Simulation summary

| crystal | symmetry | system | functional | remark | result |
|---|---|---|---|---|---|
| (100) TbCo₂B₂ surface | I4/mmm, #139 | 3.5 Å slab | LDA+U | not the ground state | density of states within about 0.2 eV of the Fermi level 1.110 states/eV per atom; spin polarisation near the Fermi level -34.73 %; largest spin moment on one atom 5.957 μB |
| (110) AgAuPdSn surface | F-43m, #216 | 18.4 Å slab | r2SCAN meta-GGA | - | density of states within about 0.2 eV of the Fermi level 0.339 states/eV per atom |
| (110) Mg₃La₄Y surface | P4/mmm, #123 | 10.9 Å slab | HSEsol | - | density of states within about 0.2 eV of the Fermi level 0.916 states/eV per atom |
| (110) ScTiIrNi surface | F-43m, #216 | 6.6 Å slab | r2SCAN+rVV10 | - | density of states within about 0.2 eV of the Fermi level 0.785 states/eV per atom |
| La₃In₂Ga₂ | C2/m, #12 | - | DFT (PBEsol) | - | density of states within about 0.2 eV of the Fermi level 0.809 states/eV per atom |
| (10-10) Hf₃C₂N surface | P-3m1, #164 | 11.2 Å slab | r2SCAN+SOC | - | density of states within about 0.2 eV of the Fermi level 0.302 states/eV per atom |
| MoNi₈ | I4/mmm, #139 | - | HISS | - | density of states within about 0.2 eV of the Fermi level 0.500 states/eV per atom |
| (111) Sc₆Sn₂N surface | Fm-3m, #225 | 20.5 Å slab | HSE12 | - | density of states within about 0.2 eV of the Fermi level 0.747 states/eV per atom |
| (001) Ba₅As₂ surface | C2/c, #15 | 12.9 Å slab | HSE06 hybrid DFT | - | density of states within about 0.2 eV of the Fermi level 0.601 states/eV per atom |
| (101) LaNi₄Si₂ surface | I4/mcm, #140 | 5.1 Å slab | r2SCAN meta-GGA | - | density of states within about 0.2 eV of the Fermi level 0.726 states/eV per atom |
| (010) HfAu₅ surface | Cmmm, #65 | 12.0 Å slab | r2SCAN+D3(BJ) | - | density of states within about 0.2 eV of the Fermi level 0.482 states/eV per atom |
| (11-20) Cu₂Al₃ surface | P-3m1, #164 | 4.1 Å slab | DFT (PBEsol) | - | density of states within about 0.2 eV of the Fermi level 0.341 states/eV per atom |